Simulation summary

Crystal  System  Method  Remark  Reaction threshold energy from thermochemistry at 0 K [eV]
electron-impact cracking of Al(CF₃)Cl gas to Al(CF₃)⁺ + Cl + 2e⁻  -  B2GP-PLYP-D3(BJ)//ωB97X-D3(BJ)  not checked against measurements  12.03
gas-phase dissociative ionization e⁻ + guan → (CH3)2CHNCNCH(CH3)2 + NMe2⁺ + 2 e⁻  parent molecule: the neutral radical of the N,N'-diisopropyl-2-dimethylamidoguanidinato ligand  B2GP-PLYP-D3(BJ)//ωB97X-D3(BJ)  not checked against measurements; a ground state's spin is unsure; the ion is taken intact, though it has a lower isomer  9.37
reaction RuBr₄(g) + e⁻ → RuBr₃⁻(g) + Br(g)  -  ωB97M-V//ωB97X-D3(BJ)  not checked against measurements  -2.07
ion-pair process e⁻ + Mo(CO)₃(PH₃) → [Mo(CO)₃]⁻ + [PH₃]⁺ + e⁻ (gas phase)  -  r2SCAN-D4//ωB97X-D3(BJ)  not checked against measurements  9.60
the gas-phase dissociative ionization e⁻ + Mo(C4H6) → Mo⁺ + 1,3-C4H6 + 2 e⁻  ligand: butadiene  ωB97M-V//ωB97X-D3(BJ)  not checked against measurements; a ground state's spin is unsure  8.07
PbF + F⁻ channel of DEA to gaseous PbF₂  -  r2SCAN-D4//ωB97X-D3(BJ)  not checked against measurements  1.20
gas-phase dissociative ionization e⁻ + HfCpCl3 → HfCl3⁺ + Cp + 2 e⁻  -  PBE0-D3(BJ)//ωB97X-D3(BJ)  not checked against measurements  12.19
gas-phase dissociative ionization e⁻ + ZrCl2(NEt2) → ZrCl2⁺ + NEt2 + 2 e⁻  -  ωB97M-V//ωB97X-D3(BJ)  not checked against measurements  11.28
gas-phase dissociative electron attachment e⁻ + ZrCpMe → ZrCp⁻ + CH3  -  CCSD(T)//ωB97X-D3(BJ)  not checked against measurements  2.27
I⁻ formation from gaseous CF₃CH₂I by electron-induced ion-pair dissociation, leaving a rearranged CF₃CH₂⁺ fragment  parent molecule: 1,1,1-trifluoro-2-iodoethane  PBE0-D3(BJ)//ωB97X-D3(BJ)  not checked against measurements  8.26
gas-phase dissociative electron attachment e⁻ + SiH3(dmp) → SiH2(dmp)⁻ + H  dmp: 3-dimethylaminopropyl  r2SCAN-D4//ωB97X-D3(BJ)  not checked against measurements  2.61
gas-phase ion-pair formation e⁻ + Ga(acac)3 → Ga(acac)2⁺ + acac⁻ + e⁻  acac: acetylacetonato  PBE0-D3(BJ)//ωB97X-D3(BJ)  not checked against measurements  5.89
process e⁻ + HfF(OH)₂ → HfF(OH) + OH⁻ (dissociative attachment, gas phase)  -  r2SCAN-D4//ωB97X-D3(BJ)  not checked against measurements  4.05
the gas-phase dissociative electron attachment e⁻ + MoEt → Mo + C2H5⁻  -  ωB97M-V//ωB97X-D3(BJ)  not checked against measurements  2.07
reaction RuHF(g) + e⁻ → RuF⁻(g) + H(g)  -  PBE0-D3(BJ)//ωB97X-D3(BJ)  not checked against measurements; a ground state's spin is unsure  1.42
gas-phase ion-pair formation e⁻ + Ti(MeCp)I3 → TiI3⁻ + MeCp⁺ + e⁻  -  PBE0-D3(BJ)//ωB97X-D3(BJ)  not checked against measurements; the double hybrid and the other functionals disagree; a ground state's spin is unsure  8.65
gas-phase ion-pair formation e⁻ + Hf(NH2)(NMe2) → Hf(NH2)⁺ + NMe2⁻ + e⁻  -  PBE0-D3(BJ)//ωB97X-D3(BJ)  not checked against measurements  9.70
the gas-phase dissociative ionization e⁻ + RhO2 → RhO + O⁺ + 2 e⁻  -  r2SCAN-D4//ωB97X-D3(BJ)  not checked against measurements  18.32
the gas-phase ion-pair formation e⁻ + Fe(CO)3(N2) → Fe(CO)2(N2)⁻ + CO⁺ + e⁻  -  ωB97M-V//ωB97X-D3(BJ)  not checked against measurements; the double hybrid and the other functionals disagree; spin-contaminated  14.49
reaction GeH₃(SiH₃)(g) + e⁻ → GeH₂(SiH₃)⁺(g) + H⁻(g) + e⁻  -  CCSD(T)//ωB97X-D3(BJ)  not checked against measurements  10.28
gas-phase dissociative ionization e⁻ + Ta(O)H(OiPr)2 → TaH(OiPr)2 + O⁺ + 2 e⁻  -  ωB97M-V//ωB97X-D3(BJ)  not checked against measurements; a ground state's spin is unsure  22.14
gas-phase dissociative ionization e⁻ + SnCp(OH) → SnCp⁺ + OH + 2 e⁻  -  r2SCAN-D4//ωB97X-D3(BJ)  not checked against measurements  9.18
gas-phase dissociative ionization e⁻ + n-C4H10 → nBu⁺ (rearranged) + H + 2 e⁻  parent molecule: butane  r2SCAN-D4//ωB97X-D3(BJ)  -  11.16
electron-impact cracking of TiCl₂(NH₃) gas to TiCl(NH₃)⁺ + Cl + 2e⁻  -  CCSD(T)//ωB97X-D3(BJ)  not checked against measurements  11.09